Simulation summary

- YCo2SiSb (space group I4mm): r2SCAN+rVV10 mean atomic volume 16.7 Å³ per atom
- ordered TiSe1.25Te0.75 (space group P3m1, No. 156), cell parameters taken from Mo4Se5Te3: BEEF-vdW density of electronic states g(E) within roughly 0.4 eV on either side of the Fermi level 0.744 states/eV per atom